DFT results

Task: estimate the r2SCAN result for Y4MgRuZn2 (R-3m).
Answer: elastic shear modulus 32.6 GPa, E 84.1 GPa, Poisson's ratio (μ) 0.29, crystallographic density D$_{x}$ 5.57 g/cc, incompressibility K 66.9 GPa and universal elastic anisotropy (A$_{U}$) 0.43

Task: estimate the r2SCAN result for Bi1 P2 Pd7 (I4/mmm, no. 139).
Answer: elastic shear modulus 28.7 GPa, E 81.1 GPa, Poisson's ratio (μ) 0.41, crystallographic density D$_{x}$ 10.5 g/cc, incompressibility K 152 GPa and universal elastic anisotropy (A$_{U}$) 2.7

Q: What does r2SCAN give for S1 Se3 Y4 (Pm$\bar{3}$m, no. 221)?
A: The elastic shear modulus is 38.8 GPa, the E is 102 GPa, the Poisson's ratio (μ) is 0.31, the crystallographic density D$_{x}$ is 5.58 g/cc, the incompressibility K is 87.8 GPa and the universal elastic anisotropy (A$_{U}$) is 4.0.

Q: What does r2SCAN give for As1 Fe1 Ti2 (P2$_{1}$/m, no. 11)?
A: The elastic shear modulus is 46.0 GPa, the E is 123 GPa, the Poisson's ratio (μ) is 0.34, the crystallographic density D$_{x}$ is 6.19 g/cc, the incompressibility K is 128 GPa and the universal elastic anisotropy (A$_{U}$) is 14.

Task: estimate the r2SCAN result for Ni10Sn5P3 (P-1).
Answer: elastic shear modulus 62.0 GPa, E 162 GPa, Poisson's ratio (μ) 0.31, crystallographic density D$_{x}$ 8.22 g/cc, incompressibility K 141 GPa and universal elastic anisotropy (A$_{U}$) 0.13

Q: What does r2SCAN give for Ag2AuIn (I-4m2)?
A: The elastic shear modulus is 21.6 GPa, the E is 60.6 GPa, the Poisson's ratio (μ) is 0.40, the crystallographic density D$_{x}$ is 11.9 g/cc, the incompressibility K is 103 GPa and the universal elastic anisotropy (A$_{U}$) is 3.4.

Q: What does r2SCAN give for Ga3 In3 Y2 (Pmmm, no. 47)?
A: The elastic shear modulus is 33.1 GPa, the E is 85.2 GPa, the Poisson's ratio (μ) is 0.29, the crystallographic density D$_{x}$ is 6.94 g/cc, the incompressibility K is 66.4 GPa and the universal elastic anisotropy (A$_{U}$) is 0.04.

Task: estimate the r2SCAN result for Ir1 Rh1 Y1 (Imma, no. 74).
Answer: elastic shear modulus 79.3 GPa, E 209 GPa, Poisson's ratio (μ) 0.32, crystallographic density D$_{x}$ 12 g/cc, incompressibility K 190 GPa and universal elastic anisotropy (A$_{U}$) 0.26

Task: estimate the r2SCAN result for Ag1 Ca1 Pd1 Sn1 (F$\bar{4}$3m, no. 216).
Answer: elastic shear modulus 20.0 GPa, E 55.4 GPa, Poisson's ratio (μ) 0.38, crystallographic density D$_{x}$ 7.68 g/cc, incompressibility K 78.2 GPa and universal elastic anisotropy (A$_{U}$) 0.14

Q: What does r2SCAN give for Ge6 Mo1 V2 (C222, no. 21)?
A: The elastic shear modulus is 117 GPa, the E is 277 GPa, the Poisson's ratio (μ) is 0.18, the crystallographic density D$_{x}$ is 7.94 g/cc, the incompressibility K is 145 GPa and the universal elastic anisotropy (A$_{U}$) is 0.04.

Task: estimate the r2SCAN result for Ag8 Al2 Sn1 (C2/m, no. 12).
Answer: elastic shear modulus 25.2 GPa, E 69.7 GPa, Poisson's ratio (μ) 0.38, crystallographic density D$_{x}$ 8.99 g/cc, incompressibility K 99.3 GPa and universal elastic anisotropy (A$_{U}$) 3.4

Task: estimate the r2SCAN result for Dy2 Rh1 Si3 (P6$_{3}$/mmc, no. 194).
Answer: elastic shear modulus 77.7 GPa, E 190 GPa, Poisson's ratio (μ) 0.22, crystallographic density D$_{x}$ 7.52 g/cc, incompressibility K 109 GPa and universal elastic anisotropy (A$_{U}$) 0.30

Task: estimate the r2SCAN result for SrCaLaBiO6 (Pc).
Answer: elastic shear modulus 57.0 GPa, E 147 GPa, Poisson's ratio (μ) 0.29, crystallographic density D$_{x}$ 6.37 g/cc, incompressibility K 119 GPa and universal elastic anisotropy (A$_{U}$) 0.10

Task: estimate the r2SCAN result for P1 Pt1 Sr1 (P$\bar{6}$m2, no. 187).
Answer: elastic shear modulus 41.0 GPa, E 107 GPa, Poisson's ratio (μ) 0.31, crystallographic density D$_{x}$ 7.89 g/cc, incompressibility K 88.3 GPa and universal elastic anisotropy (A$_{U}$) 0.34

Task: estimate the r2SCAN result for Ag1 La1 Zn1 (Imm2, no. 44).
Answer: elastic shear modulus 17.2 GPa, E 47.1 GPa, Poisson's ratio (μ) 0.37, crystallographic density D$_{x}$ 7.42 g/cc, incompressibility K 59.4 GPa and universal elastic anisotropy (A$_{U}$) 0.46

Q: What does r2SCAN give for Nb2 Pd1 Si2 (C2/m, no. 12)?
A: The elastic shear modulus is 85.9 GPa, the E is 225 GPa, the Poisson's ratio (μ) is 0.31, the crystallographic density D$_{x}$ is 7.53 g/cc, the incompressibility K is 198 GPa and the universal elastic anisotropy (A$_{U}$) is 0.64.

Q: What does r2SCAN+rVV10 give for C$_{6}$H$_{5}$CuN$_{4}$O$_{2}$S (P2$_{1}$/c, no. 14)?
A: The elastic shear modulus is 8.5 GPa, the E is 22.3 GPa, the Poisson's ratio (μ) is 0.31, the crystallographic density D$_{x}$ is 2.13 g/cc, the incompressibility K is 15.5 GPa and the universal elastic anisotropy (A$_{U}$) is 4.3.

Q: What does r2SCAN give for As2 Hf1 Sb2 Zr3 (P3m1, no. 156)?
A: The elastic shear modulus is 63.8 GPa, the E is 162 GPa, the Poisson's ratio (μ) is 0.27, the crystallographic density D$_{x}$ is 7.90 g/cc, the incompressibility K is 115 GPa and the universal elastic anisotropy (A$_{U}$) is 1.0.

Task: estimate the r2SCAN result for Ba3 In1 Sr4 (P4/mmm, no. 123).
Answer: elastic shear modulus 8.6 GPa, E 21.1 GPa, Poisson's ratio (μ) 0.22, crystallographic density D$_{x}$ 3.37 g/cc, incompressibility K 12.6 GPa and universal elastic anisotropy (A$_{U}$) 0.76

Q: What does r2SCAN+rVV10 give for Bi3 La1 Y2 (P$\bar{3}$m1, no. 164)?
A: The elastic shear modulus is 34.1 GPa, the E is 85.5 GPa, the Poisson's ratio (μ) is 0.25, the crystallographic density D$_{x}$ is 7.95 g/cc, the incompressibility K is 57.7 GPa and the universal elastic anisotropy (A$_{U}$) is 1.3.

Q: What does r2SCAN+rVV10 give for Y3Sb2P (P-3m1)?
A: The elastic shear modulus is 46.2 GPa, the E is 115 GPa, the Poisson's ratio (μ) is 0.24, the crystallographic density D$_{x}$ is 5.53 g/cc, the incompressibility K is 73.3 GPa and the universal elastic anisotropy (A$_{U}$) is 0.90.

Q: What does r2SCAN give for Cu3GaCr8Se16 (R3m)?
A: The elastic shear modulus is 31.7 GPa, the E is 84.0 GPa, the Poisson's ratio (μ) is 0.32, the crystallographic density D$_{x}$ is 5.67 g/cc, the incompressibility K is 79.5 GPa and the universal elastic anisotropy (A$_{U}$) is 0.04.

Task: estimate the r2SCAN result for Tm2S3 (R-3c).
Answer: elastic shear modulus 32.8 GPa, E 86.7 GPa, Poisson's ratio (μ) 0.32, crystallographic density D$_{x}$ 5.97 g/cc, incompressibility K 82.1 GPa and universal elastic anisotropy (A$_{U}$) 0.16
In the lab, Tm2S3 (novel type) shows a density of 6.06 g/cm³ (after shock compression).

Task: estimate the r2SCAN+rVV10 result for Bi1 In2 (P6$_{3}$/mmc, no. 194).
Answer: elastic shear modulus 10.9 GPa, E 30.2 GPa, Poisson's ratio (μ) 0.39, crystallographic density D$_{x}$ 8.58 g/cc, incompressibility K 44.7 GPa and universal elastic anisotropy (A$_{U}$) 2.8